Crystal & Symmetry & System & Functional & Remark & Result \\
\hline
In2AlP3 & I4/mmm & on the lattice of In2AlAs3 & r2SCAN+D4 & - & density of states within about 0.2 eV of the Fermi energy 0.481 states/eV per atom \\
WRu5Al4 & P4/mmm & - & TM & - & density of states within about 0.2 eV of the Fermi energy 0.742 states/eV per atom \\
1T-titanium ditelluride & P-3m1 & -3% biaxial strain in the (11-20) plane & DFT-r2SCAN & - & density of states within about 0.2 eV of the Fermi energy 0.411 states/eV per atom; mean Fermi velocity ⟨v$_{F}$⟩ 4.317 10⁵ m/s \\
Hf$_{3}$Sc$_{2}$N$_{4}$ & P-3m1 & - & BEEF-vdW & - & density of states within about 0.2 eV of the Fermi energy 0.305 states/eV per atom \\
MoHf$_{3}$N$_{3}$ & R3m & at 6 GPa & DFT-r2SCAN & - & density of states within about 0.2 eV of the Fermi energy 0.682 states/eV per atom \\
LaAg2GeSb & P4/nmm & - & DFT-HSE06 & doubtful & density of states within about 0.2 eV of the Fermi energy 0.095 states/eV per atom \\
Al$_{5}$FeHf & P4/mmm & -1.2% biaxial strain in the (110) plane & rSCAN & doubtful: the average over energy may be far from the value at the Fermi level itself, and can even change the other way & density of states within about 0.2 eV of the Fermi energy 0.362 states/eV per atom \\
tetragonal chromium monoboride & - & at 5 GPa & MVS & - & density of states within about 0.2 eV of the Fermi energy 0.525 states/eV per atom \\
TaIr2 & Fd-3m & - & DFT-r2SCAN & - & density of states within about 0.2 eV of the Fermi energy 1.181 states/eV per atom; arithmetic mean of the Voigt and Reuss shear moduli 133.4 GPa; Young's modulus (Voigt–Reuss–Hill average) 351.5 GPa; c$_{11}$ 454.9 GPa; c$_{12}$ 252.9 GPa; c$_{44}$ 160.8 GPa \\
Nb5Mo & Cmmm & - & LAK & - & density of states within about 0.2 eV of the Fermi energy 1.196 states/eV per atom \\
NiPt$_{2}$Fe & I4/mmm & - & DFT-r2SCAN & - & density of states within about 0.2 eV of the Fermi energy 0.817 states/eV per atom; mean Fermi velocity ⟨v$_{F}$⟩ 3.430 10⁵ m/s; spin polarization around the Fermi energy -62.97 %; highest spin moment of any atom 3.358 Bohr magnetons \\
NiFe$_{3}$ & Immm & - & SOGGA & - & density of states within about 0.2 eV of the Fermi energy 1.074 states/eV per atom; mean Fermi velocity ⟨v$_{F}$⟩ 2.558 10⁵ m/s; spin polarization around the Fermi energy -47.10 %; highest spin moment of any atom 2.552 Bohr magnetons \\
cubic FeBaO$_{3}$ & Pm-3m & +2.4% uniaxial strain along [001] & DFT-PBEsol & - & density of states within about 0.2 eV of the Fermi energy 0.224 states/eV per atom; spin polarization around the Fermi energy -16.66 %; highest spin moment of any atom 2.727 Bohr magnetons; strain-induced change in total energy 3.963 meV/atom; uniaxial tensile stress (negative in compression) 4.306 GPa \\
UFe2Si2 & I4/mmm & +2.25% biaxial strain in the (001) plane & DFT-PBEsol & - & density of states within about 0.2 eV of the Fermi energy 0.958 states/eV per atom; spin polarization around the Fermi energy 17.47 %; highest spin moment of any atom 0.851 Bohr magnetons; strain-induced change in total energy 17.23 meV/atom; half-trace of the in-plane stress tensor (compression negative) 8.305 GPa \\
Cu$_{3}$AgSr$_{4}$ & Pmm2 & - & vdW-DF & - & density of states within about 0.2 eV of the Fermi energy 0.546 states/eV per atom \\
Ru$_{2}$MoTi & P4/mmm & +1.6% biaxial strain in the (100) plane, other dimensions held & TPSS & doubtful: the average over energy may be far from the value at the Fermi level itself, and can even change the other way & density of states within about 0.2 eV of the Fermi energy 0.775 states/eV per atom \\